Calculated properties

[r2SCAN+rVV10] glassy Ta2O5, reaction Ta-O + NH3 → Ta-NH2 + H-O of one molecule with one Ta-O bond, one typical site, d(Ta–O) = 2.02 Å, ∠Ta–O–Ta = 167°, attacked Ta coordination 6 O, leaving O coordination 2 Ta, molecule not yet present (remark: a learned potential made the glass): net atomic charge on the attacked Ta (Bader) = 2.99 e, atoms-in-molecules (AIM) net charge of the leaving oxygen = -1.13 e
[r2SCAN+rVV10] glassy Ta3N5, reaction Ta-N + HF → Ta-F + H-N of one molecule with one Ta-N bond, for one 1.91 Å Ta–N linkage taken as typical, its attacked Ta starting with 5 bonds to N and its outgoing N with 3 to Ta at 118° and 127° to the linkage, once the molecule has reacted (remark: a learned potential made the glass; other bonds change too; the molecule splits at another bond first; the attacked bond doesn't fully break): net atomic charge on the attacked Ta (Bader) = 2.60 e, atoms-in-molecules (AIM) net charge of the leaving nitrogen = -1.55 e, net Bader charge on the reacting molecule's F = -0.75 e, Bader charge of the transferred hydrogen = 0.46 e